When MgRuNbO6 (P42nm) is calculated with r2SCAN shifted to the HSE06 gap, the refractive index at long wavelengths is 2.56, the electronic permittivity is 6.57, the refractive index at 589 nm is 2.87, the birefringence at long wavelengths is 0.092, the birefringence at 589 nm is 0.058 and the onset of direct absorption at 1 per μm is 2.49 eV.

We ran r2SCAN+rVV10 shifted to the HSE06 gap on C16H20CaO12P2 (P-1) and found that its refractive index at long wavelengths is 1.70, its electronic permittivity is 2.90, its refractive index at 589 nm is 1.74, its birefringence at long wavelengths is 0.286, its birefringence at 589 nm is 0.328 and its Abbe number is 25.